Calculated properties

Compound & Case & Method & Remark & Shortest bond length O-Al [Å] & Longest bond length O-Al [Å] \\
\hline
bare α-Al2O3(0001) & surface O atom (bonded to 5 Al; 4.4 Å below the adsorbate-free surface's top heavy atom; one of 3 alike) beside reacted SiH2I2 (split into SiH (on O), H (on Al) and 2 × I (on Al)), coverage 0.73 per nm² & r2SCAN+rVV10 & other products may be lower & 1.95 & 2.11 \\